Calculations on diffusion of interstitial boron in 4H-silicon carbide (1+ charge state) with HSE06 (remark: this method missed its lab check) yield a migration barrier in the (0 0 1) plane of 1.01 eV.

With HSE06, we obtain for diffusion of interstitial hydrogen in polar orthorhombic hafnium oxide (1+ charge state) (remark: this method missed its lab check) a migration energy barrier in the [0 0 1] direction of 0.83 eV.

Calculations on diffusion of interstitial nitrogen in corundum alumina (3+ charge state) with RPA+ on HSE06's orbitals (remark: r2SCAN's barrier changed by +0.36 eV from the smaller supercell to the larger, so it may not be converged in the cell's size; r2SCAN's value in the smaller cell, where this and the later corrections are taken, differs from the larger cell's by 0.36 eV; this method missed its lab check) yield a three-dimensional diffusion barrier of 3.38 eV.

Calculations on diffusion of interstitial lanthanum in anatase titanium dioxide (3+ charge state) with r2SCAN yield a migration barrier in the (0 0 1) plane of 1.38 eV and an upper-bound migration barrier for 3D percolation of 1.71 eV.

Calculations on Hf migration by the interstitial mechanism in GaAs in F-43m (zinc-blende, charge +2, unpaired electrons: 2) with HSE06 (remark: The search reached its limit of time before it had tried every likely hop, so a lower path is likelier than usual; If the spin changes on the way, to 0 unpaired electrons, the barrier in r2SCAN could be as low as 0.98 eV; If the spin changes on the way, to 0 unpaired electrons, the barrier in HSE06 could be as low as 1.01 eV) yield a three-dimensional migration energy of 1.77 eV.

With r2SCAN, we obtain for Al migration by the interstitial mechanism in In2O3 (bixbyite, charge +3) (remark: this method missed its lab check) a three-dimensional diffusion barrier of 1.59 eV.